{"formula": "Mg4La2NdAg4", "sg": "Immm", "xc": "PET-OMat-S (machine-learned potential)", "elastic Debye temperature [K]": 166.1}
{"formula": "Hf2TaMoSi2", "sg": "Pmc2_1", "xc": "DFT-PBEsol", "elastic Debye temperature [K]": 412.6}
{"formula": "Ca2MgTe2S", "sg": "Immm", "xc": "SevenNet-0 (machine-learned potential)", "elastic Debye temperature [K]": 261.0}
{"formula": "BiSb6As", "sg": "R3m", "xc": "DFT-PBEsol", "elastic Debye temperature [K]": 204.1}
{"formula": "TaNiPdAu", "sg": "F222", "xc": "SevenNet-0 (machine-learned potential)", "remark": "doubtful: it relaxed to a cell whose proportions differ from the given one's by over 8%", "elastic Debye temperature [K]": 224.8}
{"formula": "Pt3Ag5", "sg": "Cmmm", "xc": "DFT-PBEsol", "elastic Debye temperature [K]": 232.9}
{"formula": "W2SiN", "sg": "P2", "xc": "DFT-r2SCAN", "elastic Debye temperature [K]": 379.7}
{"formula": "SrPdO3", "sg": "Cmcm", "xc": "MACE-MPA-0 (machine-learned potential)", "elastic Debye temperature [K]": 420.2}
{"formula": "Ta4Pd", "sg": "P-1", "xc": "DFT-r2SCAN", "elastic Debye temperature [K]": 263.4}
{"formula": "Au8SiGeO8", "sg": "P-4", "xc": "DFT-PBEsol", "remark": "doubtful: two programs disagree under PBEsol", "elastic Debye temperature [K]": 122.6}
{"formula": "oP10-CrB4", "xc": "DFT-HSE06", "elastic Debye temperature [K]": 1386}
{"formula": "MgCoCuO3", "sg": "Pmn2_1", "xc": "PET-OMat-S (machine-learned potential)", "elastic Debye temperature [K]": 454.7}
{"formula": "MgCuP", "sg": "P6_3mc", "xc": "DFT-PBEsol", "elastic Debye temperature [K]": 425.2}
{"formula": "Y4InS3", "sg": "I4/mmm", "xc": "DFT-PBEsol", "elastic Debye temperature [K]": 354.3}
{"formula": "Sc3AlN4", "sg": "P-43m", "xc": "DFT-HSE06", "elastic Debye temperature [K]": 573.8}
{"formula": "Hf5Fe4Al", "sg": "P4/mmm", "xc": "DFT-PBEsol", "elastic Debye temperature [K]": 300.8}
{"formula": "WPt2Ge3", "sg": "Pmc2_1", "xc": "DFT-PBEsol", "elastic Debye temperature [K]": 330.4}
{"formula": "Na2MnBr2Cl2", "sg": "Pmm2", "xc": "DFT-r2SCAN", "elastic Debye temperature [K]": 219.3}
{"formula": "ZrTi2N3", "sg": "C2/m", "xc": "MACE-MPA-0 (machine-learned potential)", "elastic Debye temperature [K]": 688.0}
{"formula": "TiPtCoCu", "sg": "P2_1/m", "xc": "PET-OMat-S (machine-learned potential)", "elastic Debye temperature [K]": 360.5}
{"formula": "Sr4Sb2O", "sg": "I4mm", "xc": "DFT-PBEsol", "elastic Debye temperature [K]": 251.4}
{"formula": "ScTiIr", "sg": "Pnma", "xc": "DFT-PBEsol", "elastic Debye temperature [K]": 270.4}
{"formula": "La8Al2Sb2Se3S", "sg": "C2/m", "xc": "MACE-MPA-0 (machine-learned potential)", "elastic Debye temperature [K]": 223.6}
{"formula": "Ni2CuSn", "sg": "Pmmm", "xc": "MACE-MPA-0 (machine-learned potential)", "elastic Debye temperature [K]": 362.2}